Computed values

Formula  Space group  Theory  Result
GeAt2  R-3m, #166  r²SCAN+rVV10  number of 4s electrons per germanium atom in filled states 2.0; centre of gravity of the occupied Ge 4s states with respect to the top of the valence band -6.98 eV; number of 4p electrons per germanium atom in filled states 2.0; centre of gravity of the occupied Ge 4p states with respect to the top of the valence band -3.24 eV; number of 6p electrons per astatine atom in filled states 5.1; centre of gravity of the occupied At 6p states with respect to the top of the valence band -2.09 eV
MnKCs2Cl6  I4/mmm, #139  r²SCAN+U+rVV10  number of 3p electrons per chlorine atom in filled states 5.6; centre of gravity of the occupied Cl 3p states with respect to the top of the valence band -1.89 eV
Sn2AgYSe4  P2/m, #10  r²SCAN+rVV10  number of 4d electrons per silver atom in filled states 9.9; centre of gravity of the occupied Ag 4d states with respect to the top of the valence band -3.96 eV; number of 4d electrons per yttrium atom in filled states 1.8; number of 5s electrons per tin atom in filled states 1.9; centre of gravity of the occupied Sn 5s states with respect to the top of the valence band -6.27 eV; number of 5p electrons per tin atom in filled states 1.7
FeRbAs2O7  P-1, #2  r²SCAN+U  number of 4p electrons per rubidium atom in filled states 6.0; centre of gravity of the occupied Rb 4p states with respect to the top of the valence band -8.41 eV; number of 3d electrons per iron atom in filled states 5.6; centre of gravity of the occupied Fe 3d states with respect to the top of the valence band -5.43 eV; number of 4s electrons per arsenic atom in filled states 0.5; centre of gravity of the occupied As 4s states with respect to the top of the valence band -8.68 eV
AlCoY2  P4/mmm, #123  r2SCAN meta-GGA  number of 4d electrons per yttrium atom in filled states 2.2; mean energy of the filled yttrium 4d states measured from the Fermi level -1.82 eV; number of 3d electrons per cobalt atom in filled states 7.8; mean energy of the filled cobalt 3d states measured from the Fermi level -1.96 eV; number of 3p electrons per aluminum atom in filled states 2.3; mean energy of the filled aluminum 3p states measured from the Fermi level -1.88 eV
RuSr2N3  C2/c, #15  r2SCAN meta-GGA  number of 4d electrons per ruthenium atom in filled states 6.1; mean energy of the filled ruthenium 4d states measured from the Fermi level -4.73 eV; number of 2p electrons per nitrogen atom in filled states 4.3; mean energy of the filled nitrogen 2p states measured from the Fermi level -3.80 eV
Sr6As2PSe  P21/c, #14  r²SCAN+rVV10  number of 4p electrons per selenium atom in filled states 5.4; mean energy of the filled selenium 4p states measured from the Fermi level -4.10 eV
AlF3  Cmcm, #63  r2SCAN meta-GGA  number of 3p electrons per aluminum atom in filled states 0.5; centre of gravity of the occupied Al 3p states with respect to the top of the valence band -3.56 eV; number of 2p electrons per fluorine atom in filled states 5.7; centre of gravity of the occupied F 2p states with respect to the top of the valence band -1.98 eV
Cu5Pt2  C2/m, #12  r2SCAN meta-GGA  number of 5d electrons per platinum atom in filled states 9.2; mean energy of the filled platinum 5d states measured from the Fermi level -3.24 eV; number of 3d electrons per copper atom in filled states 9.8; mean energy of the filled copper 3d states measured from the Fermi level -2.72 eV
C24H20AsI  I-4  r²SCAN+rVV10  number of 2p electrons per carbon atom in filled states 3.1; number of 1s electrons per hydrogen atom in filled states 0.7; centre of gravity of the occupied H 1s states with respect to the top of the valence band -6.64 eV; number of 4s electrons per arsenic atom in filled states 1.1; centre of gravity of the occupied As 4s states with respect to the top of the valence band -13.18 eV; number of 4p electrons per arsenic atom in filled states 2.5
Al6Ni6Ti  Immm, #71  r2SCAN meta-GGA  number of 3d electrons per titanium atom in filled states 3.0; mean energy of the filled titanium 3d states measured from the Fermi level -1.78 eV; number of 3d electrons per nickel atom in filled states 8.9; mean energy of the filled nickel 3d states measured from the Fermi level -2.35 eV; number of 3p electrons per aluminum atom in filled states 2.4; mean energy of the filled aluminum 3p states measured from the Fermi level -3.98 eV
Na3VP3O9N  P213  r²SCAN+U  number of 3d electrons per vanadium atom in filled states 3.1; centre of gravity of the occupied V 3d states with respect to the top of the valence band -2.23 eV; number of 3p electrons per phosphorus atom in filled states 1.2; centre of gravity of the occupied P 3p states with respect to the top of the valence band -6.69 eV; number of 2p electrons per oxygen atom in filled states 5.1; centre of gravity of the occupied O 2p states with respect to the top of the valence band -4.16 eV
TiZrSc14  Amm2, #38  r2SCAN meta-GGA  number of 3d electrons per scandium atom in filled states 1.9; mean energy of the filled scandium 3d states measured from the Fermi level -0.93 eV; number of 4d electrons per zirconium atom in filled states 3.3; mean energy of the filled zirconium 4d states measured from the Fermi level -0.99 eV; number of 3d electrons per titanium atom in filled states 2.8; mean energy of the filled titanium 3d states measured from the Fermi level -0.77 eV
Pd15Fe4Sb  P4/mmm, #123  r2SCAN meta-GGA  number of 3d electrons per iron atom in filled states 6.3; mean energy of the filled iron 3d states measured from the Fermi level -4.18 eV; number of 4d electrons per palladium atom in filled states 9.3; mean energy of the filled palladium 4d states measured from the Fermi level -2.98 eV; number of 5s electrons per antimony atom in filled states 1.6; mean energy of the filled antimony 5s states measured from the Fermi level -9.97 eV
Pd9HfY2  P4/mmm, #123  r2SCAN meta-GGA  number of 4d electrons per yttrium atom in filled states 2.0; mean energy of the filled yttrium 4d states measured from the Fermi level -2.82 eV; number of 5d electrons per hafnium atom in filled states 2.7; mean energy of the filled hafnium 5d states measured from the Fermi level -3.22 eV; number of 4d electrons per palladium atom in filled states 9.3; mean energy of the filled palladium 4d states measured from the Fermi level -2.82 eV
Ga2Ti6N  I4/mmm, #139  r2SCAN meta-GGA  number of 3d electrons per titanium atom in filled states 2.8; mean energy of the filled titanium 3d states measured from the Fermi level -1.42 eV; number of 4s electrons per gallium atom in filled states 1.2; mean energy of the filled gallium 4s states measured from the Fermi level -6.91 eV; number of 4p electrons per gallium atom in filled states 2.7; mean energy of the filled gallium 4p states measured from the Fermi level -2.37 eV
Cs3PuO4(OH)2·H2O  P21/c, #14  r²SCAN+U  number of 5p electrons per cesium atom in filled states 5.9; centre of gravity of the occupied Cs 5p states with respect to the top of the valence band -6.67 eV; number of 6d electrons per plutonium atom in filled states 1.7; centre of gravity of the occupied Pu 6d states with respect to the top of the valence band -3.16 eV; number of 5f electrons per plutonium atom in filled states 4.8; centre of gravity of the occupied Pu 5f states with respect to the top of the valence band -1.47 eV
Ga5Co2  P63/mmc, #194  r2SCAN meta-GGA  number of 3d electrons per cobalt atom in filled states 8.0; mean energy of the filled cobalt 3d states measured from the Fermi level -1.91 eV; number of 4s electrons per gallium atom in filled states 1.0; mean energy of the filled gallium 4s states measured from the Fermi level -6.91 eV; number of 4p electrons per gallium atom in filled states 2.1; mean energy of the filled gallium 4p states measured from the Fermi level -4.70 eV
Ta2IrGa3  P63/mmc  r2SCAN meta-GGA  number of 5d electrons per tantalum atom in filled states 4.0; mean energy of the filled tantalum 5d states measured from the Fermi level -2.25 eV; number of 5d electrons per iridium atom in filled states 8.0; mean energy of the filled iridium 5d states measured from the Fermi level -3.50 eV; number of 4s electrons per gallium atom in filled states 0.9; mean energy of the filled gallium 4s states measured from the Fermi level -8.15 eV
PdCuCsF5  Imma, #74  r²SCAN+U  number of 5p electrons per cesium atom in filled states 6.0; centre of gravity of the occupied Cs 5p states with respect to the top of the valence band -7.21 eV; number of 3d electrons per copper atom in filled states 9.1; centre of gravity of the occupied Cu 3d states with respect to the top of the valence band -4.67 eV; number of 4d electrons per palladium atom in filled states 8.4; centre of gravity of the occupied Pd 4d states with respect to the top of the valence band -2.00 eV
Zn3HgRb2F12  P21/m, #11  r2SCAN meta-GGA  number of 4p electrons per rubidium atom in filled states 6.0; mean energy of the filled rubidium 4p states measured from the Fermi level -7.74 eV; number of 5d electrons per mercury atom in filled states 9.7; mean energy of the filled mercury 5d states measured from the Fermi level -4.80 eV; number of 3d electrons per zinc atom in filled states 9.8; mean energy of the filled zinc 3d states measured from the Fermi level -3.95 eV
Ir7Rh  Fm-3m, #225  r2SCAN meta-GGA  number of 4d electrons per rhodium atom in filled states 8.1; mean energy of the filled rhodium 4d states measured from the Fermi level -3.53 eV; number of 5d electrons per iridium atom in filled states 7.8; mean energy of the filled iridium 5d states measured from the Fermi level -3.95 eV
Ta2Cr3Co  R-3m  r2SCAN meta-GGA  number of 5d electrons per tantalum atom in filled states 4.0; mean energy of the filled tantalum 5d states measured from the Fermi level -2.39 eV; number of 3d electrons per chromium atom in filled states 5.2; mean energy of the filled chromium 3d states measured from the Fermi level -2.07 eV; number of 3d electrons per cobalt atom in filled states 7.7; mean energy of the filled cobalt 3d states measured from the Fermi level -2.82 eV
CuAu-ordered CuInS2  P-4m2  r2SCAN meta-GGA  number of 3d electrons per copper atom in filled states 9.8; centre of gravity of the occupied Cu 3d states with respect to the top of the valence band -1.71 eV; number of 5s electrons per indium atom in filled states 1.0; centre of gravity of the occupied In 5s states with respect to the top of the valence band -7.21 eV; number of 5p electrons per indium atom in filled states 1.5; number of 3p electrons per sulfur atom in filled states 4.8